Calculated properties

Q: What does transition-state theory on r²SCAN+rVV10 give for the reaction N-SiH2(NHtBu)* + N → N-SiH(NHtBu)* + NH (hydrogen abstraction by a radical; following N-H* + SiH2(NHtBu)2 → N-SiH2(NHtBu)* + tBuNH2; the grafted Si is bonded to one NH of the surface) on β-Si3N4(0001) with 6.0 NH2 and 6.0 NH per nm² (1.50 nm² cell) (remark: not checked against measurements)?
A: The log10 of the barrier-crossing rate in s⁻¹ per vacant site from the gas phase at 100 °C and 1 Torr is 2.3, the log10 of the barrier-crossing rate in s⁻¹ per vacant site from the gas phase at 200 °C and 1 Torr is 2.9, the log10 of the barrier-crossing rate in s⁻¹ per vacant site from the gas phase at 300 °C and 1 Torr is 3.3, the log10 of the barrier-crossing rate in s⁻¹ per vacant site from the gas phase at 400 °C and 1 Torr is 3.6, the common logarithm of the rate coefficient in s⁻¹ for reaction from the adsorbed state at T = 100 °C is 7.8 and the common logarithm of the rate coefficient in s⁻¹ for reaction from the adsorbed state at T = 200 °C is 8.8.

Q: What does transition-state theory on RPBE//r²SCAN+rVV10 give for the ligand transfer O* + GeF4 → O-GeF3* + F*, which hands F to a top Si atom (originally bonded to 4 O) on amorphous SiO2 with 1.4 free OH per nm² (1.45 nm² cell) (remark: not checked against measurements; a higher saddle may lie on the way; one patch of a glass that a learned potential made; the saddle covers only a later part of the step; the site is in a strained three-membered ring; the surface is metastable, as it has a lower form)?
A: The log10 r (r in s⁻¹ per free site) from the gas phase at 1 Torr, 150 °C is -12.8, the log10 r (r in s⁻¹ per free site) from the gas phase at 1 Torr, 250 °C is -10.2 and the log10 r (r in s⁻¹ per free site) from the gas phase at 1 Torr, 350 °C is -8.4.

Task: estimate the transition-state theory on RPBE//r²SCAN+rVV10 result for the etch step SOCl2(g) → Cl (on 1 Ga) + SOCl (on 1 P) (SOCl2 breaking its S-Cl bond) on bare GaP(110) (1.25 nm² cell) (remark: not checked against measurements).
Answer: log10 r (r in s⁻¹ per free site) from the gas phase at 1 Torr, 600 °C -0.5

Q: What does transition-state theory on rev-vdW-DF2//r²SCAN+rVV10 give for the reaction H2O(g) → OH* + H* (dissociative adsorption; OH goes to the Sn atom and H to the Ge atom) at neighbouring atoms of two dimers in one row (bare Ge and bare Sn) on clean Ge(001)-2×1 (2.56 nm² cell) (remark: r2SCAN+rVV10 missed its lab check on barriers)?
A: The log10 r (r in s⁻¹ per free site), from the gas phase at 1 Torr and 300 °C is -0.7, the log10 r (r in s⁻¹ per free site), from the gas phase at 1 Torr and 400 °C is -0.2, the log10 r (r in s⁻¹ per free site), from the gas phase at 1 Torr and 500 °C is 0.1, the log10 of the rate coefficient in s⁻¹ for crossing the barrier out of the adsorbed state at 300 °C is 5.3, the log10 of the rate coefficient in s⁻¹ for crossing the barrier out of the adsorbed state at 400 °C is 6.3 and the log10 of the rate coefficient in s⁻¹ for crossing the barrier out of the adsorbed state at 500 °C is 7.0.

Q: What does transition-state theory on r²SCAN+rVV10 give for the etch step F2(g) → F (on a further Si and a further Ge) + F (on the site's own Ge), with the surface's Si-Ge parted (the first reaction of F2 near the Ge-Ge back bond of (*Ge)GeF3; once the site has reacted with 2 F2) on 2×1-reconstructed Si0.5Ge0.5(100) surface, one F per dimer atom (1.22 nm² cell) (remark: this method missed its lab check on barriers; a lower path may exist; another bond may react more easily; one random arrangement of the alloy; the saddle may be that of another motion)?
A: The log10 r (r in s⁻¹ per free site) from the gas phase at 1 Torr, 25 °C is 4.9, the log10 r (r in s⁻¹ per free site) from the gas phase at 1 Torr, 250 °C is 4.3 and the log10 r (r in s⁻¹ per free site) from the gas phase at 1 Torr, 600 °C is 4.1.

Q: What does transition-state theory on HSE06-D3(BJ)//r²SCAN+rVV10 with a ωB97M-V cluster correction give for the etch step (*Ge)SiI3 + HF(g) → *GeH + SiI3F(g) (HF breaking the last Si-Ge back bond) on (111)-oriented germanium in which every top surface atom carries one H atom (1.25 nm² cell) (remark: r2SCAN+rVV10 missed its lab check on barriers; a lower path may exist)?
A: The log₁₀ of the barrier-crossing rate (s⁻¹ per free site) from the gas phase at 25 °C and 1 Torr is -29.2, the log₁₀ of the barrier-crossing rate (s⁻¹ per free site) from the gas phase at 250 °C and 1 Torr is -15.4, the log₁₀ of the barrier-crossing rate (s⁻¹ per free site) from the gas phase at 600 °C and 1 Torr is -8.0, the common logarithm of the rate coefficient in s⁻¹ for crossing the barrier from the adsorbed state at 25 °C is -23.1 and the common logarithm of the rate coefficient in s⁻¹ for crossing the barrier from the adsorbed state at 250 °C is -8.3.

Q: What does transition-state theory on HSE06-D3(BJ)//r²SCAN+rVV10 give for the etch step H2O2(g) → H2O (near the surface, with no covalent bond to it) + O (on the site's own Si and its neighbour Si), with the surface's Si-Si parted (the first reaction of H2O2 near the Si-Si back bond of (*Si)(*SiH)2SiF) on (110)-oriented silicon in which every top surface atom carries one H atom (1.25 nm² cell) (remark: r2SCAN+rVV10 missed its lab check on barriers; a structure isn't fully relaxed; another bond may react more easily)?
A: The log₁₀ of the barrier-crossing rate (s⁻¹ per free site) from the gas phase at 25 °C and 1 Torr is -11.6, the log₁₀ of the barrier-crossing rate (s⁻¹ per free site) from the gas phase at 250 °C and 1 Torr is -5.7, the log₁₀ of the barrier-crossing rate (s⁻¹ per free site) from the gas phase at 600 °C and 1 Torr is -2.3, the common logarithm of the rate coefficient in s⁻¹ for crossing the barrier from the adsorbed state at 25 °C is -4.7 and the common logarithm of the rate coefficient in s⁻¹ for crossing the barrier from the adsorbed state at 250 °C is 2.5.

Task: estimate the transition-state theory on ωB97M-V//r²SCAN+rVV10 result for the ligand transfer O* + SOF2 → O-SOF* + F*, which hands F to a top Zn atom (originally bonded to 3 O) on bare (10-10) surface of wurtzite ZnO (1.34 nm² cell) (remark: not checked against measurements).
Answer: log10 r (r in s⁻¹ per free site) from the gas phase at 1 Torr, 150 °C 3.6, log10 r (r in s⁻¹ per free site) from the gas phase at 1 Torr, 250 °C 3.0, log10 r (r in s⁻¹ per free site) from the gas phase at 1 Torr, 350 °C 2.6, log10 of the unimolecular rate constant in s⁻¹ at 150 °C, adsorbed state to transition state 5.4, log10 of the unimolecular rate constant in s⁻¹ at 250 °C, adsorbed state to transition state 6.6 and log10 of the unimolecular rate constant in s⁻¹ at 350 °C, adsorbed state to transition state 7.5

Task: estimate the transition-state theory on HSE06-D3(BJ)//r²SCAN+rVV10 result for the ligand transfer F* + SiI4 → I* + SiFI3, which hands I to a top Hf atom (originally bonded to 6 F) on HfF4(100) (1.52 nm² cell) (remark: r2SCAN+rVV10 missed its lab check on barriers).
Answer: log10 r (r in s⁻¹ per free site) from the gas phase at 1 Torr, 150 °C -3.9, log10 r (r in s⁻¹ per free site) from the gas phase at 1 Torr, 250 °C -3.4, log10 r (r in s⁻¹ per free site) from the gas phase at 1 Torr, 350 °C -2.9, log10 of the unimolecular rate constant in s⁻¹ at 150 °C, adsorbed state to transition state 0.4, log10 of the unimolecular rate constant in s⁻¹ at 250 °C, adsorbed state to transition state 2.6 and log10 of the unimolecular rate constant in s⁻¹ at 350 °C, adsorbed state to transition state 4.1

Task: estimate the transition-state theory on r²SCAN+rVV10 result for the reaction N-GaMe2* + N → N-GaMe(CH2)* + NH (hydrogen abstraction by a radical; following N-H* + GaMe3 → N-GaMe2* + CH4; the grafted Ga is bonded to one N and one NH2 of the surface) on GaN(10-10) passivated with one NH2 group per top-layer Ga and one H atom per top-layer N (0.99 nm² cell) (remark: not checked against measurements; the products lie above the transition state).
Answer: log10 of the barrier-crossing rate in s⁻¹ per vacant site from the gas phase at 100 °C and 1 Torr -1.5, log10 of the barrier-crossing rate in s⁻¹ per vacant site from the gas phase at 200 °C and 1 Torr -0.1, log10 of the barrier-crossing rate in s⁻¹ per vacant site from the gas phase at 300 °C and 1 Torr 0.8 and log10 of the barrier-crossing rate in s⁻¹ per vacant site from the gas phase at 400 °C and 1 Torr 1.5

Q: What does transition-state theory on r²SCAN+rVV10 give for the reaction GeH4(g) + NH2* → NH(GeH3)* + H2(g) (exchange with a surface group; the two bonds swap partners) at a surface In atom on otherwise clean InN(10-10) (a neighbouring N bears H, 1.61 nm² cell) (remark: not checked against measurements; the surface rearranged as it relaxed)?
A: The log10 r (r in s⁻¹ per free site), from the gas phase at 1 Torr and 400 °C is 1.2, the log10 r (r in s⁻¹ per free site), from the gas phase at 1 Torr and 550 °C is 1.5, the log10 r (r in s⁻¹ per free site), from the gas phase at 1 Torr and 700 °C is 1.8, the base-10 logarithm of the rate constant (s⁻¹) at 400 °C, with an intermediate as the initial state is 5.6, the base-10 logarithm of the rate constant (s⁻¹) at 550 °C, with an intermediate as the initial state is 7.0 and the base-10 logarithm of the rate constant (s⁻¹) at 700 °C, with an intermediate as the initial state is 7.9.

Q: What does transition-state theory on rev-vdW-DF2//r²SCAN+rVV10 give for the reaction SbH3(g) → SbH2* + H* (dissociative adsorption; SbH2 goes to the In atom and H to the As atom) at two bonded surface atoms (bare In and bare As) on clean (110) surface of InAs (1.57 nm² cell) (remark: r2SCAN+rVV10 missed its lab check on barriers)?
A: The log10 r (r in s⁻¹ per free site), from the gas phase at 1 Torr and 400 °C is -0.9, the log10 r (r in s⁻¹ per free site), from the gas phase at 1 Torr and 550 °C is -0.1, the log10 r (r in s⁻¹ per free site), from the gas phase at 1 Torr and 700 °C is 0.4, the log10 of the rate coefficient in s⁻¹ for crossing the barrier out of the adsorbed state at 400 °C is 6.3, the log10 of the rate coefficient in s⁻¹ for crossing the barrier out of the adsorbed state at 550 °C is 7.4 and the log10 of the rate coefficient in s⁻¹ for crossing the barrier out of the adsorbed state at 700 °C is 8.3.